DFT results

[r²SCAN] K3TaO4 in Pmn21, (110) surface: E_surf = 0.2 J/m2
[HSE06] tetragonal Y₂NH₃ in I4̄2d: computed E_gap = 2.8 eV
[r2SCAN+rVV10] tetragonal Cu₂MgGeTe₄ in I4̄2m: formation energy from the elements = -0.3 eV/atom
[G0W0 with spin-orbit coupling] realgar (As₄S₄): computed E_gap = 3.0 eV [lab value: optical gap = 2.4 eV (realgar, photoconductivity)]
[r²SCAN] tetragonal PbBiAl₂O₅F in P4/m: volume per atom = 13 Å3/atom
[r²SCAN] orthorhombic RbAuO₂ in Cmcm: EST(h⁺) = 0.16 eV, self-trapped hole (STH) level above Ev = 0.65 eV
[r2SCAN+rVV10] rhombohedral Ir₂Sb₃As₃ in R3̄, (011̄2) facet: E_surf = 1.4 J/m2
[HSEsol] cubic Mg₄Al₆O₁₂Te in I4̄3m: formation energy from the elements = -2.9 eV/atom